Calculated properties

rhombohedral Ga3B2NP4 [R3m, no. 160]; DFT-PBEsol; bulk modulus 120 GPa
tetragonal Ca3Zn2Ga [P4/mmm, no. 123], (110) face, 7.6-Å-thick slab; DFT-r2SCAN; surface energy 0.78 J/m²
rhombohedral BaPdCuSi [R3m, no. 160], Ag at the Cu position, 25% Ag substitution; DFT-r2SCAN; density of states within about 0.4 eV of the Fermi level 0.445 states/eV per atom
rhombohedral Fe2Co3 [R-3m, no. 166], (10-11) face, 8.5-Å-thick slab; DFT-r2SCAN (remark: not the ground state); density of states within about 0.2 eV of the Fermi level 0.723 states/eV per atom; spin polarisation near the Fermi level -65.27 %; largest spin moment on one atom 3.010 μB
orthorhombic ScTi3 [Pmmn, no. 59], (001) face, 15.7-Å-thick slab; HISS; density of states within about 0.2 eV of the Fermi level 0.687 states/eV per atom
tetragonal SrTe2 [I4/mcm, no. 140], (100) face, 10.4-Å-thick slab; DFT-PBEsol; electron affinity 3.70 eV
trigonal InGaAlAs3 [P3m1, no. 156], (11-20) face, 4.1-Å-thick slab; PBEsol+D3(BJ); electron affinity 3.51 eV
trigonal Hf3S2Te4 [P3m1, no. 156], As at the Te position (site 1 of 4), on 1 of 16 sublattice sites; rVV10; density of states within about 0.4 eV of the Fermi level 0.230 states/eV per atom
trigonal NbVP [P31m, no. 157], Mn at the vanadium position, on 1 of 9 sublattice sites; r2SCAN-L (remark: doubtful: it includes the strain energy of another functional's geometry); substitution energy 0.35 eV
tetragonal Fe2Al [I4/mmm, no. 139]; PET-OMat-S (machine-learned potential); bulk modulus 118 GPa
trigonal CuZnTe2 [P3m1, no. 156], (11-20) face, 4.1-Å-thick slab; HSEsol; density of states within about 0.2 eV of the Fermi level 0.278 states/eV per atom
orthorhombic Mg2GeO4 [Pbam, no. 55], (010) face, 4.5-Å-thick slab; DFT-r2SCAN; calculated smallest direct gap 3.526 eV; vs experimental value: Mg2GeO4 (spinel, Fd-3m): optical gap = 5.1 eV (film, spectroscopic ellipsometry)
trigonal AuCu3Sn4 [P-3m1, no. 164]; DFT-r2SCAN; density of states within about 0.2 eV of the Fermi level 0.311 states/eV per atom
orthorhombic Cd4SSe3 [Pmm2, no. 25], As at the S position, on 1 of 4 sublattice sites; DFT-r2SCAN; lattice constant a 4.308 Å; lattice constant b 8.600 Å; lattice constant c 6.070 Å; mean distance from the doped site to its 4 nearest neighbours 2.588 Å; change in volume per atom 0.630 %
tetragonal AgCu [P4/mmm, no. 123]; EAM (force field); lowest optical phonon at the zone centre (negative if imaginary) 43.95 cm⁻¹
tetragonal Au4GaSnSb2 [I4/mmm, no. 139], neutral missing Sb atom, calculated in a cell of 32 atoms; DFT-r2SCAN; mean outward shift of the defect site's first shell of neighbours -0.496 Å; largest shift of a host atom 1.205 Å